Computed values

[rVV10] NbMo3S3Se5 (Cm), neutral Mo vacancy (next to 2 S and 4 Se), 24-atom cell: average DOS within approximately ±0.4 eV of the Fermi level = 0.529 states/eV per atom
[HSE06] AlB2-type TiB2 (P6/mmm), Cr_{Ti}, 12.5% Cr: average DOS within approximately ±0.4 eV of the Fermi level = 0.150 states/eV per atom, spin polarisation of the electronic states near the Fermi level = 31.38 %, net spin magnetic moment per cell = 2.138 μB, maximum site-projected spin moment = 2.413 μB